DFT results

Crystal	Space group	System	Method	Result
YbAsO4	I41/amd	at 300 K	DFT-r2SCAN	cubic-to-harmonic force ratio in percent at classical thermal displacements 14; percent of heat-carrying phonon scattering due to four-phonon processes 6; wave-like tunneling share of κ_L in percent 4
Mg14NiVO16	No. 123	at 300 K	r²SCAN+U	cubic-to-harmonic force ratio in percent at classical thermal displacements 13; percent of heat-carrying phonon scattering due to four-phonon processes 4